Calculated properties

Ba2BiI (R-3m); LDA; CBM effective mass: 0.31 m_0
tetragonal SnSbO₂I (I4mm, #107); mTASK; CBM effective mass: 0.33 m_0
cubic CdHe₂TiF₆ (Fm3̄m, #225); r²SCAN (remark: doubtful); CBM effective mass: 9.02 m_0
InBiS4 (P2/c); HISS; CBM effective mass: 0.27 m_0
rhombohedral PbBi₂S₄ (R3̄m, #166); LDA; CBM effective mass: 0.19 m_0
monoclinic PoTe₃Se₈ (C2, #5); HSE06+D3(BJ); CBM effective mass: 0.12 m_0
P2Se3 (P-3m1); r2SCAN+D3(BJ) (remark: doubtful: the gap is so narrow that the bands may be inverted); CBM effective mass: 0.10 m_0
monoclinic InGa₃Al₂P₄As₂ (Cm, #8); r²SCAN; CBM effective mass: 0.13 m_0
orthorhombic Au₂SiTe₃ (Cmc2₁, #36); SCAN+rVV10; CBM effective mass: 0.30 m_0
GeBi2SeTe3 (R3m); r2SCAN+rVV10 (remark: doubtful: the gap is so narrow that the bands may be inverted); CBM effective mass: 0.17 m_0
ScTaN2O (Fmm2); r²SCAN; CBM effective mass: 0.82 m_0
Ba2GeTe4 (P21/m); r²SCAN (remark: doubtful); CBM effective mass: 0.65 m_0